| crystal | space group | theory | minimum phosphorus–oxygen bond distance d_min [Å] | minimum vanadium–oxygen bond distance d_min [Å] | minimum magnesium–oxygen bond distance d_min [Å] | minimum cobalt–oxygen bond distance d_min [Å] | minimum tin–oxygen bond distance d_min [Å] |
|---|---|---|---|---|---|---|---|
| MgCoSn2V3(PO4)6 | P1 | r²SCAN+U | 1.49 | 1.84 | 1.98 | 2.00 | 2.23 |